Computed values

Calculations on the reaction Ti(N(CH3)2)3(Cp)* + H* → Ti(N(CH3)2)2(Cp)* + HN(CH3)2* on Si-terminated C54-TiSi2(111) with harmonic transition-state theory on RPBE//rev-vdW-DF2 (remark: the saddle is only one stage's, and another may be higher; DFT didn't follow the whole path) yield a log10 k<sub>fwd</sub> (s⁻¹ per site, unit coverages) at 200 °C of 8.7, a log10 k<sub>fwd</sub> (s⁻¹ per site, unit coverages) at 300 °C of 9.6, a log10 k<sub>fwd</sub> (s⁻¹ per site, unit coverages) at 400 °C of 10.3 and a lg(k<sub>rev</sub>/s⁻¹) at 300 °C, site-normalised, unit coverages of 8.4. Calculations on the reaction TaBr5* → TaBr4* + Br* on Si-terminated TaSi2(10-12) with harmonic transition-state theory on rev-vdW-DF2 (remark: this method missed its lab check on barriers) yield a log10(k<sub>f</sub>/s⁻¹) at 200 °C of 10.5, a log10(k<sub>f</sub>/s⁻¹) at 300 °C of 10.9, a log10(k<sub>f</sub>/s⁻¹) at 400 °C of 11.1, a lg(k<sub>rev</sub>/s⁻¹) at 300 °C, site-normalised, unit coverages of 2.9 and a log10 of the reaction probability per gas-surface collision at 300 °C of 0.0. Calculations on the reaction MoO* → Mo* + O* on Mo(110) precovered with 10.7 O per nm² (1.12 nm² cell) with harmonic transition-state theory on RPBE//rev-vdW-DF2 (remark: the layer rearranges into a higher form than its reference, and a lower one may exist; an adsorbed state may be short-lived; the layer has a lower arrangement that the search missed; the saddle has no imaginary mode on a rigid slab; may be too fast, as any rise to the separated fragments isn't counted) yield a log10(k<sub>f</sub>/s⁻¹) at 200 °C of 1.6, a log10(k<sub>f</sub>/s⁻¹) at 300 °C of 3.5 and a log10(k<sub>f</sub>/s⁻¹) at 400 °C of 4.9. Calculations on the reaction SiBrN(CH3)2* → N(CH3)2* + SiBr* on Si-terminated TiSi(210) (axes b < c < a) with harmonic transition-state theory on RPBE//rev-vdW-DF2 yield a log10(k<sub>f</sub>/s⁻¹) at 200 °C of 5.3, a log10(k<sub>f</sub>/s⁻¹) at 300 °C of 6.8, a log10(k<sub>f</sub>/s⁻¹) at 400 °C of 7.9 and a lg(k<sub>rev</sub>/s⁻¹) at 300 °C, site-normalised, unit coverages of 10.8. Calculations on the elementary step CH<sub>3</sub>NC(CH<sub>3</sub>)NC* → CH<sub>2</sub>NC(CH<sub>3</sub>)NC* + H* at the Co/Si-terminated (100) surface of CoSi with harmonic transition-state theory on optB88-vdW//rev-vdW-DF2 (remark: the same calculation in rev-vdW-DF2 missed its lab check on barriers) yield a log10(k<sub>f</sub>/s⁻¹) at 200 °C of 5.0, a log10(k<sub>f</sub>/s⁻¹) at 300 °C of 6.2, a log10(k<sub>f</sub>/s⁻¹) at 400 °C of 7.1 and a lg(k<sub>rev</sub>/s⁻¹) at 300 °C, site-normalised, unit coverages of 8.9. With harmonic transition-state theory on optB88-vdW//rev-vdW-DF2, we obtain for CH<sub>3</sub>NCH(ads) → CH<sub>3</sub>NC(ads) + H(ads) on Si-terminated RhSi(011) (MnP type, axes b < a < c) (remark: the same calculation in rev-vdW-DF2 missed its lab check on barriers) a log10(k<sub>f</sub>/s⁻¹) at 200 °C of 1.7, a log10(k<sub>f</sub>/s⁻¹) at 300 °C of 3.7, a log10(k<sub>f</sub>/s⁻¹) at 400 °C of 5.1 and a lg(k<sub>rev</sub>/s⁻¹) at 300 °C, site-normalised, unit coverages of 7.8. With harmonic transition-state theory on r²SCAN+rVV10//rev-vdW-DF2, we obtain for the reaction MoHCp2* → MoCp2* + H* on Mo/N-terminated β-Mo2N(001) (remark: the same calculation in rev-vdW-DF2 missed its lab check on barriers) a log10(k<sub>f</sub>/s⁻¹) at 200 °C of 10.2, a log10(k<sub>f</sub>/s⁻¹) at 300 °C of 10.7, a log10(k<sub>f</sub>/s⁻¹) at 400 °C of 11.0 and a lg(k<sub>rev</sub>/s⁻¹) at 300 °C, site-normalised, unit coverages of 9.4. Calculations on the reaction cyclo[C(CC)CCHCHCH]* → CCHCHCHCCC* on Al/Ni-terminated NiAl(110) with harmonic transition-state theory on RPBE//rev-vdW-DF2 yield a log10(k<sub>f</sub>/s⁻¹) at 200 °C of -0.8, a log10(k<sub>f</sub>/s⁻¹) at 300 °C of 1.7, a log10(k<sub>f</sub>/s⁻¹) at 400 °C of 3.5 and a log10(k_−1/s⁻¹), reverse step, T = 300 °C of 7.0. With harmonic transition-state theory on r²SCAN+rVV10//rev-vdW-DF2, we obtain for the reaction AlH3(N(CH3)3)* → AlH3* + N(CH3)3* on Al-terminated θ-CuAl2(001) precovered with 1.1 dmap per nm² (1.83 nm² cell, dmap: 1-dimethylamino-2-propoxide) (remark: the same calculation in rev-vdW-DF2 missed its lab check on clean surfaces' barriers; the surface itself rearranges; no saddle was found on the path; may be too fast, as any rise to the separated fragments isn't counted) a log10(k<sub>f</sub>/s⁻¹) at 200 °C of 7.2, a log10(k<sub>f</sub>/s⁻¹) at 300 °C of 8.6, a log10(k<sub>f</sub>/s⁻¹) at 400 °C of 9.6 and a log10(s<sub>r</sub>) at 300 °C, with s<sub>r</sub> the reactive sticking coefficient without blocking by the layer of 0.0. Calculations on *Al(C<sub>2</sub>H<sub>5</sub>)<sub>2</sub> + *IrF<sub>6</sub> → *Al(C<sub>2</sub>H<sub>5</sub>)<sub>2</sub>F + *IrF<sub>5</sub> on the mixed Al/Ir-terminated IrAl(110) surface with harmonic transition-state theory on rev-vdW-DF2 (remark: this method missed its lab check on barriers; the surface itself rearranges) yield a log10 k<sub>fwd</sub> (s⁻¹ per site, unit coverages) at 200 °C of 12.7, a log10 k<sub>fwd</sub> (s⁻¹ per site, unit coverages) at 300 °C of 13.0 and a log10 k<sub>fwd</sub> (s⁻¹ per site, unit coverages) at 400 °C of 13.1. Calculations on the step in which adsorbed CH<sub>3</sub>CC and adsorbed O react to give adsorbed CH<sub>2</sub>CC and adsorbed OH on Co(0001) with harmonic transition-state theory on rev-vdW-DF2 (remark: this method missed its lab check on barriers) yield a log10 k<sub>fwd</sub> (s⁻¹ per site, unit coverages) at 200 °C of -0.4, a log10 k<sub>fwd</sub> (s⁻¹ per site, unit coverages) at 300 °C of 1.9, a log10 k<sub>fwd</sub> (s⁻¹ per site, unit coverages) at 400 °C of 3.6 and a lg(k<sub>rev</sub>/s⁻¹) at 300 °C, site-normalised, unit coverages of 6.5. With harmonic transition-state theory on rev-vdW-DF2, we obtain for the dissociation step PF(a) → F(a) + P(a) on Ni<sub>2</sub>Si(100) (δ phase, Ni termination, b < a < c) (remark: this method missed its lab check on barriers) a log10(k<sub>f</sub>/s⁻¹) at 200 °C of 6.1, a log10(k<sub>f</sub>/s⁻¹) at 300 °C of 7.2 and a log10(k<sub>f</sub>/s⁻¹) at 400 °C of 8.0. With harmonic transition-state theory on r²SCAN+rVV10//rev-vdW-DF2, we obtain for the reaction CH3N* → CH2N* + H* on Ir(111) (remark: the same calculation in rev-vdW-DF2 missed its lab check on barriers) a log10(k<sub>f</sub>/s⁻¹) at 200 °C of 4.3, a log10(k<sub>f</sub>/s⁻¹) at 300 °C of 5.8, a log10(k<sub>f</sub>/s⁻¹) at 400 °C of 6.9 and a lg(k<sub>rev</sub>/s⁻¹) at 300 °C, site-normalised, unit coverages of 5.2. With harmonic transition-state theory on optB88-vdW//rev-vdW-DF2, we obtain for the reaction Ru(cymene)(chd)* → Ru(cyclo[CH2CHCHCHCHCH])(cymene)* + H* on Ru(10-15) (chd: 1,3-cyclohexadiene, cymene: p-cymene) (remark: the same calculation in rev-vdW-DF2 missed its lab check on barriers) a log10(k<sub>f</sub>/s⁻¹) at 200 °C of 12.3, a log10(k<sub>f</sub>/s⁻¹) at 300 °C of 12.4, a log10(k<sub>f</sub>/s⁻¹) at 400 °C of 12.4, a lg(k<sub>rev</sub>/s⁻¹) at 300 °C, site-normalised, unit coverages of 6.7 and a log10 of the reaction probability per gas-surface collision at 300 °C of 0.0. With harmonic transition-state theory on r²SCAN+rVV10//rev-vdW-DF2, we obtain for the reaction Ti(N(CH3)2)Cp(NH)* → Ti(N(CH3)2)CpN* + H* on N/Ti-terminated TiN(100) (remark: the same calculation in rev-vdW-DF2 missed its lab check on barriers) a log10(k<sub>f</sub>/s⁻¹) at 200 °C of -2.8, a log10(k<sub>f</sub>/s⁻¹) at 300 °C of 0.0, a log10(k<sub>f</sub>/s⁻¹) at 400 °C of 1.9 and a lg(k<sub>rev</sub>/s⁻¹) at 300 °C, site-normalised, unit coverages of 6.0. Calculations on the reaction Ni(iPr-dad)* → Ni(CH3CH(CH3)NCHCNCH(CH3)CH3)* + H* on Si-terminated NiSi2(111) (iPr-dad: 1,4-diisopropyl-1,4-diazabutadiene) with harmonic transition-state theory on r²SCAN+rVV10//rev-vdW-DF2 (remark: the same calculation in rev-vdW-DF2 missed its lab check on barriers) yield a log10(k<sub>f</sub>/s⁻¹) at 200 °C of 2.1, a log10(k<sub>f</sub>/s⁻¹) at 300 °C of 4.1, a log10(k<sub>f</sub>/s⁻¹) at 400 °C of 5.6 and a lg(k<sub>rev</sub>/s⁻¹) at 300 °C, site-normalised, unit coverages of 6.7. With harmonic transition-state theory on RPBE//rev-vdW-DF2, we obtain for the surface reaction acac(ads) + O(ads) → CH<sub>3</sub>C(O)CHC(CH<sub>2</sub>)O(ads) + OH(ads) on Ni(111) (acac: acetylacetonate) (remark: no saddle was found on the path) a log10 k<sub>fwd</sub> (s⁻¹ per site, unit coverages) at 200 °C of 3.9, a log10 k<sub>fwd</sub> (s⁻¹ per site, unit coverages) at 300 °C of 5.6, a log10 k<sub>fwd</sub> (s⁻¹ per site, unit coverages) at 400 °C of 6.8 and a lg(k<sub>rev</sub>/s⁻¹) at 300 °C, site-normalised, unit coverages of 7.0. Calculations on AlH(CH<sub>3</sub>)_ads → Al(CH<sub>3</sub>)_ads + H_ads on aluminum-terminated Al<sub>3</sub>Ta(110) with harmonic transition-state theory on r²SCAN+rVV10//rev-vdW-DF2 (remark: the same calculation in rev-vdW-DF2 missed its lab check on barriers) yield a log10(k<sub>f</sub>/s⁻¹) at 200 °C of 6.2, a log10(k<sub>f</sub>/s⁻¹) at 300 °C of 7.6 and a log10(k<sub>f</sub>/s⁻¹) at 400 °C of 8.6. Calculations on CH<sub>2</sub>OH* dissociation into CH<sub>2</sub>* and OH* on W(110) with harmonic transition-state theory on RPBE//rev-vdW-DF2 yield a log10(k<sub>f</sub>/s⁻¹) at 200 °C of 11.6, a log10(k<sub>f</sub>/s⁻¹) at 300 °C of 11.9, a log10(k<sub>f</sub>/s⁻¹) at 400 °C of 12.1 and a lg(k<sub>rev</sub>/s⁻¹) at 300 °C, site-normalised, unit coverages of -2.2. With harmonic transition-state theory on r²SCAN+rVV10//rev-vdW-DF2, we obtain for the reaction CH3CCHC(CH3)O* → CH3C(CH)O* + CH3C* on Al/Co-terminated CoAl(110) (remark: the same calculation in rev-vdW-DF2 missed its lab check on barriers; the slab's lower magnetic state isn't used) a log10(k<sub>f</sub>/s⁻¹) at 200 °C of 8.7, a log10(k<sub>f</sub>/s⁻¹) at 300 °C of 9.6, a log10(k<sub>f</sub>/s⁻¹) at 400 °C of 10.2 and a lg(k<sub>rev</sub>/s⁻¹) at 300 °C, site-normalised, unit coverages of 3.1. With harmonic transition-state theory on RPBE//rev-vdW-DF2, we obtain for the surface step SiCl<sub>2</sub>OC(CH<sub>3</sub>)(CHC(CH<sub>3</sub>)(O))* → SiClOC(CH<sub>3</sub>)(CHC(CH<sub>3</sub>)(O))* + Cl* on the Si-terminated CoSi<sub>2</sub>(111) surface a log10(k<sub>f</sub>/s⁻¹) at 200 °C of 11.5, a log10(k<sub>f</sub>/s⁻¹) at 300 °C of 11.7, a log10(k<sub>f</sub>/s⁻¹) at 400 °C of 11.9 and a lg(k<sub>rev</sub>/s⁻¹) at 300 °C, site-normalised, unit coverages of 12.6. Calculations on the reaction CH3CH* → CH3C* + H* on Si-terminated ZrSi2(021) (axes c < a < b) with harmonic transition-state theory on r²SCAN+rVV10//rev-vdW-DF2 (remark: the same calculation in rev-vdW-DF2 missed its lab check on barriers) yield a log10(k<sub>f</sub>/s⁻¹) at 200 °C of 5.2, a log10(k<sub>f</sub>/s⁻¹) at 300 °C of 6.6, a log10(k<sub>f</sub>/s⁻¹) at 400 °C of 7.5 and a lg(k<sub>rev</sub>/s⁻¹) at 300 °C, site-normalised, unit coverages of 2.4. Calculations on the reaction Si2Cl6* → 2 SiCl3* on Si-terminated hexagonal MoSi2(10-11) with harmonic transition-state theory on rev-vdW-DF2 (remark: this method missed its lab check on barriers; a lower path, on which other bonds change too, may exist; only an estimate, as no saddle converged) yield a log10(k<sub>f</sub>/s⁻¹) at 200 °C of -0.6, a log10(k<sub>f</sub>/s⁻¹) at 300 °C of 1.8, a log10(k<sub>f</sub>/s⁻¹) at 400 °C of 3.5, a lg(k<sub>rev</sub>/s⁻¹) at 300 °C, site-normalised, unit coverages of -5.3 and a log10 of the reaction probability per gas-surface collision at 300 °C of -10.7. Calculations on the formation of Cp_ads and H_ads from CpH_ads on the Hf/N-terminated HfN(100) slab with harmonic transition-state theory on rev-vdW-DF2 (remark: this method missed its lab check on barriers; the program warned about an electronic state) yield a log10(k<sub>f</sub>/s⁻¹) at 200 °C of 6.3, a log10(k<sub>f</sub>/s⁻¹) at 300 °C of 7.6, a log10(k<sub>f</sub>/s⁻¹) at 400 °C of 8.6, a lg(k<sub>rev</sub>/s⁻¹) at 300 °C, site-normalised, unit coverages of -0.2 and a log10 of the reaction probability per gas-surface collision at 300 °C of 0.0.